Calculated properties

F2 on the 2×1 reconstructed Si(100) surface terminated by one H per dimer atom, coverage 0.85 per nm², reacted: split into 2 × F (on Si), 1 F-F bond opened / r2SCAN+rVV10 / vacuum level shift on adsorption 0.21 eV
bare W(110), full inhibitor layer of trimethylamine (bound by NMe3 → C3H8N* + ½ H2), 1.48 nm² cell, 3.4 molecules per nm² / RPBE//r2SCAN+rVV10 (remark: r2SCAN+rVV10 missed its lab check on layers' densities and losses; its electronic state is in doubt) / mean reaction energy per molecule 0.39 eV / reaction energy of putting back the most weakly held molecule 1.03 eV
gas-phase dissociation Ga(MeCp)Me2 → GaMe2 + MeCp / ωB97M-V//ωB97X-D3(BJ) (remark: not checked against measurements) / bond dissociation energy at 0 K 2.86 eV
B-Ta2O5, point defect Ba_Ta / HSE06 (remark: this charge state isn't settled) / distance from the Ba atom to its nearest neighbour, O (charge +1) 2.47 Å / displacement of the Ba atom from the lattice site (charge +1) 0.98 Å / distance from the Ba atom to its nearest neighbour, O (charge 0) 2.41 Å / displacement of the Ba atom from the lattice site (charge 0) 1.00 Å / distance from the Ba atom to its nearest neighbour, O (charge -3) 2.37 Å / displacement of the Ba atom from the lattice site (charge -3) 0.52 Å
α-cristobalite SiO2(101) with 4.9 Cl per nm², etch step (*O)3SiCl + HF(g) + NH3(g) → (*O)3SiF + HCl(g) + NH3(g) (HF replacing Cl, with NH3 as the proton's relay), 1.63 nm² cell / HSE06-D3(BJ)//r2SCAN+rVV10 / theoretical gap of the thin slab with its surface states (before the step) 7.76 eV / highest occupied level of the slab (before the step, relative to vacuum) -9.28 eV / lowest unoccupied level of the slab (before the step, relative to vacuum) -1.51 eV / theoretical gap of the thin slab with its surface states (after the step, with any gaseous product gone) 7.75 eV / highest occupied level of the slab (after the step, with any gaseous product gone, relative to vacuum) -9.32 eV / lowest unoccupied level of the slab (after the step, with any gaseous product gone, relative to vacuum) -1.57 eV
clean Mo(110) surface, MoCl5 adsorbed on a full inhibitor layer of thiophene (bound by thiophene → C4H4S*; 2.6 per nm²), less one molecule per cell,, lateral cell area 1.54 nm², under 10 Pa of gas / transition-state theory on optB88-vdW//r2SCAN+rVV10 (remark: not checked against measurements; with estimated vibrations) / log10 of the equilibrium fractional coverage by the intact molecule, ignoring reactions (400 °C) 0.0
unsupported (110) nanosheet comprising 6 cationic layers of t-HfO2 (P42/nmc), Miller indices refer to a 3.6 × 3.6 × 5.2 Å cell, 1 O per 26 Å² cell on each surface replaced by 2 F each / r2SCAN+rVV10 (remark: not checked against measurements) / energy of the crystal that it was cut from relative to the bulk monoclinic (P21/c) phase 127.8 meV per cation
metal-insulator-metal stack (amorphous HfO2, TiN(001) electrodes, O excess of 5.2 atoms/nm²), added B atom (bonded to 3 O at 1.36 to 1.42 Å; 2.4 Å into the amorphous HfO2 from the electrode's outer plane) at interstitial B (2.4 Å into the amorphous HfO2 from the electrode's outer plane) in a stack / r2SCAN ΔSCF (remark: atoms' shifts narrowly missed their lab check; one small model of the interface; the stack has a lower, rebuilt form; includes a wider rearrangement of the stack; the oxide's binding energies are probably too high) / core-level B 1s binding energy (from the Fermi level, calibrated to one measured line) 192.15 eV
amorphous Ga-Zn oxide (Ga:Zn = 1:5), O atom (neighbours Zn at 1.89 Å (which has 2 O), Zn at 1.97 Å (4 O), Zn at 2.00 Å (4 O), Zn at 2.12 Å (4 O); 3.31 Å from the defect) at an O vacancy (charge +1; the missing O was bonded to 4 Zn; nearest metals Zn at 1.7 Å, Zn at 1.9 Å, Zn at 2.1 Å, Zn at 2.5 Å and Zn at 3.4 Å) / LAK on r2SCAN geometries (remark: a learned potential made the glass; this form is never the stable one in HSE06) / net s spin on the atom (in its PAW sphere) 0.004 electrons / net p spin on the atom (in its PAW sphere) 0.076 electrons
S-doped Σ3 (111)[1-10] coherent twin grain boundary of fcc Rh, 1.33 solutes per nm² of boundary / RPBE (remark: the same calculation in r2SCAN missed its lab check) / segregation energy from its most stable site in bulk Rh (negative if bound) (most stable site) -0.08 eV
2H-WS2 (P63/mmc) with 6.25% of the S atoms replaced by As (2.3×10²¹ cm⁻³), layered bulk, neutral dopants in a periodic supercell, undoped r2SCAN+rVV10 lattice parameters, without SOC / HSE06 on r2SCAN+rVV10 geometries (remark: this method missed its lab check) / optical effective mass (undoped host with as many holes in rigid bands) 0.779 m_e / unscreened plasma energy (undoped host with as many holes in rigid bands) 2.02 eV
amorphous oxide with a metal composition of In:Ga:Zn = 4:1:1, O atom (bonded to 4 In at 2.08 to 2.50 Å), quenched sample no. 2, free of defects / r2SCAN with semicore states (remark: such values missed their lab check; a learned potential made the glass) / quadrupole coupling C_Q of ¹⁷O -2.53 MHz